Calculations on CsBe2Br5 in C2 with hybrid DFT (HSE06) yield a calculated lowest direct bandgap of 6.12 eV, a calculated SOC-corrected band gap of 5.94 eV and a calculated minimum direct band gap with spin-orbit coupling of 5.94 eV. With DFT (r2SCAN), we obtain for ScZr<sub>5</sub>Al<sub>6</sub> in Immm a formation enthalpy of -0.5 eV/atom. With DFT (r2SCAN), we obtain for GaPSeS<sub>3</sub> in P1 a pressure coefficient of the band gap dE_g/dP of -131 meV/GPa, a calculated V(dE_g/dV) of 3.11 eV, a calculated volume deformation potential of the minimum direct band gap of 0.65 eV and a bulk modulus B of 23.8 GPa. Calculations on Ti<sub>6</sub>Zn<sub>2</sub>CN in Fm-3m with DFT (r2SCAN) yield a G-modulus of 111 GPa, an E of 272 GPa, a Poisson ratio of 0.23, a calculated density of 5.28 g cm⁻³, a bulk modulus B of 167 GPa and a universal elastic anisotropy (A<sub>U</sub>) of 0.17. Calculations on VO<sub>2</sub> in Cc with r²SCAN+U yield a mean atoms-in-molecules (AIM) charge on V of 2.21 e and a mean atoms-in-molecules (AIM) charge on O of -1.11 e. Calculations on SrCaMnO<sub>4</sub> in I4mm with r²SCAN+U yield a convex hull distance ΔE<sub>hull</sub> of 18 meV/atom and a calculated density of 4.81 g cm⁻³. Calculations on SrPd<sub>3</sub>Ga<sub>2</sub> in P6/mmm with DFT (r2SCAN) yield a R(450 nm) of 52 %, a R(550 nm) of 66 %, a R(633 nm) of 65 % and a R(650 nm) of 65 %. With DFT (r2SCAN), we obtain for Sr3Rh2Sn4 in C2/m (remark: metallic, and in good metals electrons carry most of the heat) a bulk-to-shear modulus ratio of 2.02, a longitudinal speed of sound of 3.73 km s⁻¹, a transverse wave speed c<sub>T</sub> of 2.04 km s⁻¹, an average sound speed v<sub>avg</sub> of 2.27 km s⁻¹, a Debye characteristic temperature of 225 K and a minimal lattice thermal conductivity (k<sub>min</sub>) of 0.48 W m-1 K-1.